Formula	Space group	Case	Functional	Remark	Result
wurtzite AlN	P63mc	Y on Al's site next to interstitial H, charge +1, atom: Y with 5 N at 2.15 to 2.88 Å, part of the defect	PBEsol ΔSCF on r²SCAN geometries	such values missed their lab check, which had only other elements	Y 3d binding energy minus that of yttrium substituting for aluminum in charge state 0 1.04 eV
monoclinic ZrO2	P21/c	Y on Zr's site next to a vacancy of O, charge -1, on the O site with 3 Zr at 2.05 to 2.16 Å, atom: Y with 6 O at 2.16 to 2.38 Å, part of the defect	r²SCAN ΔSCF	such values missed their lab check, which had only other elements	Y 3d binding energy minus that of yttrium substituting for zirconium in charge state -1 -0.24 eV; initial-state Y 3d binding-energy shift with respect to the Y_Zr defect with charge -1 0.21 eV; final-state relaxation contribution to the Y 3d BE shift (reference: Y on the Zr sublattice at charge -1) -0.45 eV
CaF2	Fm-3m	Y substituting for Ca complexed with a F vacancy, charge 0, atom: Y with 7 F at 2.29 to 2.50 Å, part of the defect	r²SCAN ΔSCF	such values missed their lab check, which had only other elements; less sure, as charge may have moved towards the hole	Y 3d binding energy minus that of yttrium substituting for calcium in charge state +1 -2.49 eV; final-state relaxation contribution to the Y 3d BE shift (reference: Y on the Ca sublattice at charge +1) -1.24 eV
ordered Hf0.5Zr0.5O2	Pc	Y substituting for Zr complexed with a H interstitial, polar orthorhombic phase, Hf and Zr in alternate (001) planes, charge -2, atom: Y with 7 O at 2.22 to 2.44 Å and 1 H at 2.39 Å, part of the defect	HSE06 ΔSCF on r²SCAN geometries	such values missed their lab check, which had only other elements	Y 3d binding energy minus that of yttrium substituting for hafnium in charge state -1 0.14 eV